1. Rh4Pb5 (space group Fmmm): r²SCAN electron occupation of the 4d subshell per rhodium atom 8.4, centre of gravity of the occupied Rh 4d states with respect to the Fermi energy -2.27 eV, electron occupation of the 6s subshell per lead atom 1.6, centre of gravity of the occupied Pb 6s states with respect to the Fermi energy -8.84 eV, electron occupation of the 6p subshell per lead atom 2.3, centre of gravity of the occupied Pb 6p states with respect to the Fermi energy -3.20 eV
2. V2RuGe (space group #40): r²SCAN electron occupation of the 3d subshell per vanadium atom 4.0, centre of gravity of the occupied V 3d states with respect to the Fermi energy -2.20 eV, electron occupation of the 4d subshell per ruthenium atom 7.4, centre of gravity of the occupied Ru 4d states with respect to the Fermi energy -3.45 eV, electron occupation of the 4s subshell per germanium atom 1.3, centre of gravity of the occupied Ge 4s states with respect to the Fermi energy -10.37 eV
3. Ni2(OH)3Cl (space group #166): r2SCAN+U electron occupation of the 3p subshell per chlorine atom 5.6, VBM-referenced center of mass of the occupied Cl 3p partial DOS -3.20 eV
4. BaNiCuP2 (space group #119): r²SCAN electron occupation of the 5p subshell per barium atom 6.0, centre of gravity of the occupied Ba 5p states with respect to the Fermi energy -13.58 eV, electron occupation of the 3d subshell per nickel atom 8.9, centre of gravity of the occupied Ni 3d states with respect to the Fermi energy -2.27 eV, electron occupation of the 3d subshell per copper atom 9.7, centre of gravity of the occupied Cu 3d states with respect to the Fermi energy -3.73 eV
5. RbAgCdTe2 (space group #119): r2SCAN+rVV10 electron occupation of the 5s subshell per tellurium atom 1.9, VBM-referenced center of mass of the occupied Te 5s partial DOS -10.79 eV, electron occupation of the 5p subshell per tellurium atom 5.0, VBM-referenced center of mass of the occupied Te 5p partial DOS -2.12 eV
6. MnTiTe4 (space group P2/m): r2SCAN+rVV10 electron occupation of the 5p subshell per tellurium atom 4.4, centre of gravity of the occupied Te 5p states with respect to the Fermi energy -2.75 eV
7. Hf6Ru5Ir (space group #71): r²SCAN electron occupation of the 5d subshell per hafnium atom 2.9, centre of gravity of the occupied Hf 5d states with respect to the Fermi energy -3.45 eV, electron occupation of the 4d subshell per ruthenium atom 7.4, centre of gravity of the occupied Ru 4d states with respect to the Fermi energy -3.16 eV, electron occupation of the 5d subshell per iridium atom 7.9, centre of gravity of the occupied Ir 5d states with respect to the Fermi energy -4.02 eV
8. Ca8Pt2Ag (space group #8): r²SCAN electron occupation of the 5d subshell per platinum atom 9.5, centre of gravity of the occupied Pt 5d states with respect to the Fermi energy -3.17 eV, electron occupation of the 4d subshell per silver atom 9.9, centre of gravity of the occupied Ag 4d states with respect to the Fermi energy -4.86 eV